Relaxed structures from a DFT study of interstitial Ni at the 90° Shockley partial in Si (Fd-3m)

They can include metastable forms and reference structures, such as a clean host or a free molecule. Learned potentials proposed many of the starting structures, and made any amorphous part.

The defect in the dipole's cell (NiSi576, charge +2), relaxed in r2SCAN:
577
Lattice="18.8433 -18.9121 -0.0004 21.0148 18.9121 -0.0003 0 0 15.3992" pbc="T T T"
Si 23.08 -12.993 0.047
Si 18.671 -12.202 0.043
Si 25.256 -12.16 0.037
Si 11.931 -9.842 0.036
Si 18.636 -9.839 -0.001
Si 14.17 -9.044 0.002
Si 30.645 3.461 0.024
Si 26.256 9.06 0.002
Si 21.788 9.849 -0.002
Si 28.494 9.859 0.036
Si 15.169 12.17 0.034
Si 21.757 12.212 0.043
Si 17.348 12.994 0.046
Si 21.006 -16.153 0.107
Si 16.556 -15.348 0.095
Si 16.455 -12.985 0.051
Si 7.476 -6.655 0.056
Si 9.706 -5.789 0.05
Si 9.696 -3.374 0.071
Si 31.785 -2.909 0.11
Si 5.071 -2.751 0.114
Si 35.355 2.762 0.106
Si 8.647 2.893 0.131
Si 4.344 3.564 0.106
Si 30.729 5.84 0.055
Si 32.968 6.674 0.055
Si 23.973 12.996 0.052
Si 17.246 15.346 0.105
Si 23.872 15.358 0.098
Si 19.423 16.162 0.106
Si 37.948 -0.39 0.198
Si 2.483 0.401 0.199
Ni 31.63 1.448 0.236
Si 4.739 -0.396 0.266
Si 35.693 0.408 0.265
Si 9.089 0.615 0.535
Si 31.247 -0.7 0.626
Si 11.359 0.624 1.423
Si 28.999 -0.646 1.465
Si 15.742 -0.397 1.687
Si 22.412 -0.384 1.749
Si 18.003 0.393 1.748
Si 24.673 0.406 1.688
Si 26.359 -5.938 1.84
Si 26.407 -3.604 1.801
Si 13.148 -3.475 1.824
Si 19.899 -3.538 1.823
Si 28.616 -2.928 1.79
Si 15.446 -2.743 1.817
Si 22.133 -2.735 1.812
Si 18.284 2.744 1.811
Si 24.965 2.752 1.816
Si 11.775 2.906 1.781
Si 20.519 3.548 1.821
Si 27.261 3.489 1.821
Si 13.989 3.593 1.797
Si 14.053 5.933 1.84
Si 15.297 -9.828 1.932
Si 21.941 -9.847 1.918
Si 28.519 -9.799 1.863
Si 17.527 -9.05 1.919
Si 24.138 -9.044 1.906
Si 30.738 -6.788 1.858
Si 17.559 -6.686 1.875
Si 24.155 -6.701 1.864
Si 13.084 -5.855 1.88
Si 19.79 -5.899 1.865
Si 20.632 5.91 1.865
Si 27.337 5.868 1.88
Si 16.259 6.702 1.861
Si 22.864 6.7 1.874
Si 9.686 6.797 1.858
Si 16.282 9.048 1.904
Si 22.901 9.065 1.919
Si 11.905 9.808 1.862
Si 25.132 9.847 1.932
Si 18.48 9.85 1.918
Si 17.692 -16.141 2.029
Si 19.894 -15.352 2.024
Si 13.105 -12.997 1.99
Si 19.782 -12.994 1.975
Si 15.328 -12.196 1.972
Si 21.982 -12.203 1.966
Si 10.814 -9.023 1.963
Si 10.827 -6.62 1.963
Si 32.92 -5.981 1.965
Si 6.321 -5.888 1.986
Si 32.858 -3.648 2.036
Si 6.246 -3.516 2.025
Si 34.991 -2.761 2.035
Si 8.468 -2.652 2.032
Si 5.438 2.765 2.042
Si 34.219 3.551 2.031
Si 7.569 3.658 2.043
Si 7.506 5.989 1.97
Si 29.593 6.639 1.971
Si 29.608 9.041 1.965
Si 18.444 12.206 1.967
Si 25.109 12.219 1.972
Si 20.643 13.001 1.974
Si 20.534 15.36 2.024
Si 22.735 16.15 2.031
Si 1.411 -0.401 2.118
Si 39.019 0.41 2.118
Si 32.003 2.721 2.079
Si 34.613 -0.416 2.2
Si 5.806 0.418 2.214
Si 8.086 -0.316 2.395
Si 32.348 0.345 2.39
Si 12.373 -0.308 3.417
Si 28.024 0.31 3.444
Si 25.736 -0.399 3.595
Si 14.666 0.403 3.587
Si 29.646 -3.747 3.736
Si 16.55 -3.539 3.748
Si 23.196 -3.53 3.743
Si 18.81 -2.752 3.744
Si 25.416 -2.743 3.719
Si 12.024 -2.649 3.741
Si 19.08 -0.399 3.679
Si 21.334 0.408 3.679
Si 14.996 2.747 3.715
Si 28.388 2.654 3.734
Si 21.607 2.76 3.744
Si 17.218 3.537 3.738
Si 23.866 3.549 3.747
Si 10.773 3.755 3.731
Si 18.636 -9.839 3.849
Si 25.224 -9.826 3.837
Si 20.851 -9.049 3.838
Si 27.422 -9.05 3.789
Si 14.196 -6.667 3.81
Si 20.881 -6.688 3.795
Si 27.423 -6.73 3.77
Si 29.645 -6.052 3.771
Si 16.449 -5.903 3.795
Si 23.095 -5.888 3.784
Si 17.325 5.895 3.782
Si 23.972 5.913 3.795
Si 10.778 6.059 3.772
Si 12.998 6.737 3.768
Si 19.539 6.696 3.794
Si 26.226 6.679 3.81
Si 13.001 9.058 3.79
Si 19.574 9.057 3.838
Si 15.199 9.834 3.834
Si 21.789 9.849 3.848
Si 16.456 -12.985 3.903
Si 23.08 -12.994 3.898
Si 18.671 -12.201 3.894
Si 25.256 -12.161 3.888
Si 11.928 -9.847 3.887
Si 14.167 -9.047 3.852
Si 7.476 -6.654 3.907
Si 9.707 -5.789 3.901
Si 9.696 -3.374 3.921
Si 30.713 3.383 3.929
Si 30.716 5.8 3.903
Si 32.949 6.667 3.906
Si 26.257 9.06 3.853
Si 28.494 9.861 3.888
Si 15.169 12.169 3.885
Si 21.757 12.212 3.893
Si 17.345 13.001 3.895
Si 23.973 12.996 3.902
Si 23.872 15.358 3.948
Si 21.006 -16.153 3.958
Si 16.566 -15.347 3.951
Si 31.77 -2.867 3.964
Si 5.071 -2.751 3.963
Si 37.94 -0.392 4.045
Si 2.483 0.401 4.049
Si 35.37 2.763 3.968
Si 8.647 2.893 3.981
Si 4.343 3.564 3.956
Si 17.24 15.356 3.954
Si 19.421 16.162 3.956
Si 4.739 -0.396 4.115
Si 35.681 0.404 4.104
Si 31.328 -0.588 4.38
Si 9.089 0.615 4.385
Si 29.061 -0.615 5.286
Si 11.359 0.624 5.273
Si 15.742 -0.398 5.537
Si 24.668 0.406 5.542
Si 28.645 -2.899 5.635
Si 22.409 -0.385 5.601
Si 18.003 0.393 5.598
Si 11.775 2.906 5.631
Si 13.989 3.594 5.647
Si 28.519 -9.799 5.713
Si 30.737 -6.788 5.708
Si 17.556 -6.69 5.725
Si 24.163 -6.693 5.714
Si 13.083 -5.855 5.73
Si 19.788 -5.901 5.715
Si 26.369 -5.924 5.69
Si 26.43 -3.586 5.651
Si 13.147 -3.475 5.674
Si 19.897 -3.54 5.674
Si 15.446 -2.743 5.667
Si 22.131 -2.736 5.663
Si 18.284 2.743 5.66
Si 24.972 2.752 5.665
Si 20.519 3.548 5.671
Si 27.273 3.485 5.67
Si 14.053 5.933 5.69
Si 20.633 5.909 5.715
Si 27.339 5.865 5.73
Si 16.259 6.702 5.711
Si 22.865 6.7 5.724
Si 9.686 6.797 5.708
Si 11.905 9.808 5.712
Si 13.089 -13.014 5.836
Si 19.784 -12.992 5.825
Si 15.316 -12.208 5.821
Si 21.984 -12.2 5.816
Si 15.291 -9.836 5.782
Si 21.944 -9.843 5.768
Si 17.522 -9.055 5.769
Si 10.814 -9.024 5.813
Si 24.141 -9.039 5.756
Si 10.827 -6.621 5.814
Si 32.916 -5.975 5.811
Si 6.321 -5.888 5.837
Si 7.506 5.989 5.819
Si 29.596 6.633 5.815
Si 16.282 9.048 5.755
Si 29.61 9.037 5.813
Si 22.901 9.065 5.769
Si 25.132 9.847 5.782
Si 18.479 9.852 5.766
Si 18.442 12.209 5.814
Si 25.11 12.219 5.822
Si 20.643 13.002 5.823
Si 17.697 -16.141 5.883
Si 19.898 -15.351 5.876
Si 32.848 -3.641 5.877
Si 6.247 -3.516 5.875
Si 34.983 -2.755 5.885
Si 8.468 -2.652 5.882
Si 31.955 2.662 5.885
Si 5.439 2.765 5.891
Si 34.179 3.526 5.872
Si 7.57 3.657 5.893
Si 20.533 15.361 5.873
Si 22.735 16.15 5.88
Si 1.409 -0.401 5.966
Si 39.015 0.409 5.964
Si 34.616 -0.407 6.056
Si 5.808 0.418 6.063
Si 8.087 -0.316 6.245
Si 32.335 0.326 6.245
Si 12.372 -0.309 7.267
Si 28.047 0.318 7.277
Si 25.752 -0.394 7.44
Si 14.665 0.403 7.437
Si 19.079 -0.399 7.53
Si 21.333 0.408 7.531
Si 27.423 -9.049 7.639
Si 20.882 -6.688 7.645
Si 27.424 -6.729 7.62
Si 29.645 -6.051 7.62
Si 16.449 -5.903 7.645
Si 23.097 -5.886 7.633
Si 29.649 -3.747 7.585
Si 16.549 -3.539 7.598
Si 23.201 -3.527 7.591
Si 18.809 -2.752 7.595
Si 25.423 -2.738 7.567
Si 12.024 -2.65 7.59
Si 14.995 2.747 7.564
Si 28.398 2.659 7.59
Si 21.609 2.76 7.593
Si 17.216 3.537 7.587
Si 23.869 3.548 7.595
Si 10.773 3.755 7.581
Si 17.325 5.895 7.632
Si 23.973 5.912 7.645
Si 10.778 6.059 7.622
Si 12.998 6.738 7.618
Si 19.539 6.696 7.642
Si 13.001 9.058 7.64
Si 23.082 -12.993 7.747
Si 18.669 -12.203 7.743
Si 25.257 -12.16 7.737
Si 11.928 -9.848 7.736
Si 18.635 -9.84 7.699
Si 25.225 -9.825 7.687
Si 14.166 -9.048 7.702
Si 20.85 -9.049 7.687
Si 14.195 -6.667 7.66
Si 26.227 6.677 7.659
Si 19.574 9.057 7.686
Si 26.257 9.058 7.702
Si 15.199 9.837 7.682
Si 21.788 9.849 7.697
Si 28.496 9.857 7.737
Si 15.167 12.173 7.732
Si 21.757 12.212 7.742
Si 17.344 13.002 7.744
Si 21.01 -16.152 7.808
Si 16.555 -15.349 7.796
Si 16.452 -12.987 7.752
Si 7.477 -6.656 7.756
Si 9.706 -5.789 7.75
Si 9.696 -3.375 7.771
Si 31.776 -2.883 7.82
Si 5.071 -2.751 7.812
Si 35.354 2.76 7.811
Si 8.647 2.893 7.831
Si 30.727 3.386 7.773
Si 4.346 3.565 7.806
Si 30.717 5.8 7.752
Si 32.947 6.665 7.755
Si 23.973 12.996 7.751
Si 17.238 15.357 7.8
Si 23.872 15.358 7.797
Si 19.42 16.162 7.805
Si 37.945 -0.391 7.895
Si 2.485 0.401 7.896
Si 4.74 -0.395 7.964
Si 35.687 0.404 7.959
Si 31.332 -0.606 8.23
Si 9.089 0.615 8.235
Si 29.063 -0.615 9.131
Si 11.359 0.624 9.123
Si 15.741 -0.398 9.386
Si 22.415 -0.384 9.449
Si 18.001 0.393 9.447
Si 24.677 0.406 9.389
Si 26.369 -5.923 9.539
Si 26.431 -3.584 9.5
Si 13.147 -3.476 9.523
Si 19.899 -3.539 9.523
Si 28.646 -2.898 9.483
Si 15.445 -2.744 9.516
Si 22.134 -2.735 9.512
Si 18.283 2.743 9.509
Si 24.972 2.752 9.515
Si 11.775 2.906 9.481
Si 20.516 3.549 9.518
Si 27.273 3.485 9.52
Si 13.989 3.594 9.497
Si 14.053 5.933 9.54
Si 15.291 -9.837 9.631
Si 21.945 -9.843 9.618
Si 28.519 -9.799 9.562
Si 17.523 -9.055 9.618
Si 24.142 -9.038 9.606
Si 30.737 -6.787 9.557
Si 17.557 -6.69 9.575
Si 24.163 -6.692 9.564
Si 13.083 -5.856 9.58
Si 19.789 -5.901 9.564
Si 20.632 5.91 9.564
Si 27.34 5.865 9.581
Si 16.259 6.702 9.56
Si 22.865 6.7 9.573
Si 9.687 6.797 9.558
Si 16.282 9.048 9.603
Si 22.901 9.065 9.618
Si 11.905 9.809 9.562
Si 25.132 9.847 9.63
Si 18.48 9.851 9.614
Si 17.695 -16.14 9.727
Si 19.896 -15.35 9.722
Si 13.089 -13.015 9.685
Si 19.784 -12.992 9.674
Si 15.316 -12.209 9.671
Si 21.984 -12.2 9.665
Si 10.813 -9.025 9.662
Si 10.826 -6.622 9.663
Si 32.918 -5.978 9.663
Si 6.321 -5.887 9.685
Si 32.855 -3.646 9.732
Si 6.246 -3.515 9.725
Si 34.988 -2.757 9.737
Si 8.468 -2.652 9.732
Si 31.954 2.658 9.735
Si 5.44 2.765 9.742
Si 34.178 3.524 9.724
Si 7.57 3.658 9.743
Si 7.507 5.989 9.669
Si 29.597 6.629 9.666
Si 29.61 9.034 9.663
Si 18.444 12.207 9.66
Si 25.109 12.219 9.671
Si 20.644 13.001 9.672
Si 20.535 15.36 9.72
Si 22.736 16.15 9.728
Si 1.415 -0.4 9.814
Si 39.025 0.411 9.81
Si 34.622 -0.41 9.907
Si 5.806 0.418 9.913
Si 8.086 -0.316 10.095
Si 32.34 0.323 10.086
Si 12.372 -0.308 11.117
Si 28.048 0.312 11.128
Si 25.753 -0.396 11.29
Si 14.665 0.403 11.287
Si 29.648 -3.745 11.434
Si 16.549 -3.539 11.447
Si 23.202 -3.528 11.441
Si 18.809 -2.752 11.443
Si 25.423 -2.739 11.417
Si 12.024 -2.649 11.44
Si 19.08 -0.399 11.378
Si 21.334 0.408 11.378
Si 14.996 2.747 11.415
Si 28.389 2.654 11.441
Si 21.602 2.761 11.439
Si 17.217 3.537 11.437
Si 23.859 3.549 11.438
Si 10.773 3.755 11.431
Si 18.636 -9.839 11.548
Si 25.224 -9.825 11.536
Si 20.851 -9.048 11.537
Si 27.423 -9.048 11.488
Si 14.195 -6.667 11.509
Si 20.883 -6.687 11.494
Si 27.424 -6.728 11.469
Si 29.645 -6.05 11.47
Si 16.449 -5.903 11.494
Si 23.097 -5.886 11.483
Si 17.325 5.896 11.481
Si 23.972 5.913 11.494
Si 10.778 6.059 11.472
Si 12.998 6.738 11.468
Si 19.539 6.697 11.492
Si 26.225 6.679 11.508
Si 13.001 9.058 11.489
Si 19.573 9.058 11.536
Si 15.2 9.833 11.532
Si 21.788 9.849 11.547
Si 16.56 -15.347 11.643
Si 16.455 -12.985 11.6
Si 23.081 -12.993 11.597
Si 18.671 -12.201 11.592
Si 25.256 -12.16 11.587
Si 11.928 -9.849 11.585
Si 14.166 -9.048 11.551
Si 7.476 -6.654 11.605
Si 9.706 -5.789 11.6
Si 9.696 -3.374 11.62
Si 30.719 3.372 11.626
Si 30.718 5.791 11.604
Si 32.947 6.665 11.604
Si 26.256 9.06 11.551
Si 28.494 9.86 11.584
Si 15.17 12.169 11.582
Si 21.757 12.212 11.592
Si 17.348 12.996 11.591
Si 23.973 12.997 11.601
Si 17.248 15.348 11.645
Si 23.871 15.358 11.647
Si 21.006 -16.153 11.657
Si 31.773 -2.877 11.664
Si 5.071 -2.751 11.663
Si 37.958 -0.392 11.738
Si 2.483 0.401 11.748
Si 35.363 2.762 11.659
Si 8.648 2.893 11.681
Si 4.344 3.565 11.656
Si 19.426 16.16 11.653
Si 4.739 -0.395 11.815
Si 35.708 0.407 11.798
Si 31.326 -0.597 12.072
Si 9.089 0.615 12.085
Si 29.066 -0.61 12.991
Si 11.358 0.624 12.973
Si 15.742 -0.397 13.236
Si 24.672 0.404 13.237
Si 28.648 -2.895 13.334
Si 22.411 -0.385 13.297
Si 18.003 0.393 13.297
Si 11.775 2.906 13.331
Si 13.989 3.594 13.347
Si 28.519 -9.799 13.412
Si 30.738 -6.787 13.406
Si 17.558 -6.688 13.424
Si 24.164 -6.692 13.413
Si 13.083 -5.855 13.429
Si 19.789 -5.9 13.414
Si 26.37 -5.922 13.389
Si 26.432 -3.583 13.351
Si 13.147 -3.475 13.373
Si 19.898 -3.539 13.372
Si 15.446 -2.743 13.366
Si 22.132 -2.735 13.36
Si 18.284 2.744 13.359
Si 24.955 2.751 13.357
Si 20.519 3.549 13.369
Si 27.244 3.487 13.356
Si 14.053 5.933 13.389
Si 20.632 5.91 13.414
Si 27.336 5.866 13.43
Si 16.259 6.702 13.41
Si 22.864 6.7 13.423
Si 9.686 6.797 13.408
Si 11.905 9.809 13.412
Si 13.099 -13.007 13.531
Si 19.784 -12.992 13.524
Si 15.323 -12.202 13.52
Si 21.984 -12.2 13.515
Si 15.295 -9.832 13.48
Si 21.945 -9.843 13.467
Si 17.525 -9.052 13.468
Si 10.814 -9.024 13.511
Si 24.142 -9.038 13.455
Si 10.827 -6.621 13.512
Si 32.919 -5.981 13.511
Si 6.321 -5.888 13.535
Si 7.506 5.989 13.519
Si 29.595 6.636 13.509
Si 16.282 9.047 13.454
Si 29.609 9.039 13.51
Si 22.901 9.065 13.468
Si 25.132 9.848 13.481
Si 18.48 9.851 13.466
Si 18.444 12.207 13.513
Si 25.109 12.219 13.521
Si 20.644 13.001 13.523
Si 17.694 -16.14 13.578
Si 19.895 -15.351 13.573
Si 32.863 -3.647 13.567
Si 6.246 -3.516 13.575
Si 35.005 -2.775 13.583
Si 8.468 -2.652 13.582
Si 31.979 2.664 13.569
Si 5.439 2.765 13.591
Si 34.186 3.536 13.566
Si 7.57 3.658 13.593
Si 20.535 15.36 13.573
Si 22.736 16.15 13.58
Si 1.411 -0.4 13.667
Si 34.676 -0.43 13.746
Si 39.019 0.41 13.665
Si 5.806 0.418 13.763
Si 8.086 -0.316 13.945
Si 32.422 0.293 13.879
Si 12.372 -0.308 14.966
Si 28.047 0.316 14.984
Si 25.751 -0.394 15.138
Si 14.665 0.403 15.137
Si 19.081 -0.399 15.228
Si 21.335 0.408 15.228
Si 27.422 -9.05 15.338
Si 20.882 -6.688 15.344
Si 27.423 -6.73 15.319
Si 29.644 -6.053 15.32
Si 16.45 -5.901 15.344
Si 23.096 -5.887 15.332
Si 29.643 -3.748 15.287
Si 16.55 -3.538 15.297
Si 23.199 -3.528 15.289
Si 18.81 -2.751 15.293
Si 25.419 -2.738 15.265
Si 12.024 -2.65 15.29
Si 14.997 2.747 15.264
Si 28.354 2.668 15.273
Si 21.606 2.761 15.293
Si 17.218 3.537 15.287
Si 23.865 3.549 15.294
Si 10.773 3.755 15.281
Si 17.325 5.895 15.332
Si 23.971 5.912 15.344
Si 10.778 6.06 15.322
Si 12.998 6.738 15.318
Si 19.539 6.697 15.342
Si 13.001 9.058 15.339
Si 25.224 -9.826 15.386
Si 20.851 -9.049 15.387
Si 14.197 -6.664 15.359
Si 26.224 6.679 15.358
Si 19.574 9.058 15.387
Si 15.199 9.835 15.382
